cubic indium phosphide (F-43m, no. 216), N dopant on a P site (NP), lowest-energy configuration for each charge state by DD-r2SCAN → relaxation volume (charge 0) -25.2 Å³, slope of the formation energy with tensile biaxial strain in the (001) plane (charge 0) 102 meV/%, slope of the formation energy with tensile strain under uniaxial stress along [110] (charge 0) 50 meV/%